Computed values

1. HgV<sub>2</sub>O<sub>6</sub> [Pbcn]: hybrid DFT (HSE06) calculated electronic band gap 3.41 eV
2. CuNbCO5 [C2/m]: r2SCAN+rVV10 ΔH<sub>f</sub> -1.78 eV per atom
3. Ni<sub>3</sub>VO<sub>5</sub> [C2/m]: r2SCAN+U maximum local magnetic moment 1.69 μ_B, J<sub>s</sub> 0.00 T, energy of the lowest non-ferromagnetic order relative to the ferromagnetic state -53 meV per magnetic atom
4. Cs2OsBr6 [I4/mmm]: r2SCAN+rVV10 mass per unit volume 5.20 g/cm^3, E<sub>compound</sub> − E<sub>competing</sub> phases -87 meV per atom, cohesive energy 3.23 eV per atom
5. BeSc<sub>2</sub>GaZrN<sub>5</sub> [P3m1]: DFT (r2SCAN) mass per unit volume 4.95 g/cm^3, E<sub>compound</sub> − E<sub>competing</sub> phases 72 meV per atom, cohesive energy 5.99 eV per atom
6. Mn4C3N [P-43m]: DFT (r2SCAN) G-modulus 62 GPa, Young's modulus of elasticity 163 GPa
7. Mn<sub>3</sub>Zn<sub>2</sub>Ge<sub>5</sub> [P3]: DFT (r2SCAN) ΔH<sub>f</sub> -0.01 eV per atom
8. TaMn<sub>2</sub>Fe<sub>6</sub> [R-3], (01-12) surface plane: DFT (r2SCAN) workfunction 4.22 eV
9. MnCu [P4/mmm]: the RPA on formation and cohesion (on r2SCAN's orbitals) (remark: from α-Mn) RPA formation energy -0.06 eV per atom
10. La8CoFe3Ti4Si4N12 [P-42m]: DFT (r2SCAN) magnetic moment 0.01 Bohr magnetons per atom
11. BaPd<sub>3</sub>Si<sub>5</sub> [P2<sub>1</sub>/m]: DFT (r2SCAN) volume 19.4 A^3/atom
12. MnN [P6<sub>3</sub>/mmc]: r2SCAN linear response, Monte Carlo Néel temperature from linear-response theory 1082 K [experimental value: MnN (tetragonally distorted NaCl-type, I4/mmm): Néel temperature 650 K]
13. Mo<sub>2</sub>CoNiPt<sub>3</sub> [Pmmn]: DFT (r2SCAN) (remark: the magnetic order is undecided) maximum local magnetic moment 2.09 μ_B, J<sub>s</sub> 0.31 T, absolute value of the spin polarization at E<sub>F</sub> 29 %, energy of the lowest non-ferromagnetic order relative to the ferromagnetic state 0.0 meV per magnetic atom
14. SrZnS<sub>2</sub> [P6<sub>3</sub>mc]: DFT (r2SCAN) calculated electronic band gap 1.91 eV
15. TiN [F-43m], (331) surface plane: DFT (r2SCAN) surface energy σ 1.83 J m⁻²
16. Sr3Cu2O4 [R-3m]: DFT (r2SCAN) volume 14.5 A^3/atom
17. ZnHfO<sub>3</sub> [Pc]: DFT (r2SCAN) mass per unit volume 8.47 g/cm^3, E<sub>compound</sub> − E<sub>competing</sub> phases 28 meV per atom, cohesive energy 6.18 eV per atom
18. NbS [Pnma]: DFT (r2SCAN) mass per unit volume 6.47 g/cm^3, E<sub>compound</sub> − E<sub>competing</sub> phases 45 meV per atom, cohesive energy 5.80 eV per atom, DOS at E<sub>F</sub> 0.67 per eV per atom
19. BaGe<sub>2</sub> [P4<sub>3</sub>32]: hybrid DFT (HSE06) magnetic moment 0.00 Bohr magnetons per atom
20. Li4SnTe4 [Aea2]: HSEsol ΔH<sub>f</sub> -0.81 eV per atom
21. PrH<sub>3</sub> [Pmmn], (011) surface plane: DFT (r2SCAN) surface energy σ 0.63 J m⁻²
22. Y<sub>4</sub>Co<sub>3</sub>MnO<sub>14</sub> [R-3m]: r2SCAN+U (remark: with a gain too small to trust) twist rate of the spin spiral 227 ° per nm, spin-spiral period length 2π/q 16 angstrom, angle away from parallel or antiparallel alignment for the spiral's nearest rotating spins 75 degrees
23. Mn2Sc2Se5 [Cm]: r2SCAN+rVV10 magnetic moment 0.14 Bohr magnetons per atom
24. Ba3SrMg2Ir2O12 [Pn-3m], (221) surface: DFT (r2SCAN) (remark: may be polar) surface energy σ 1.33 J m⁻²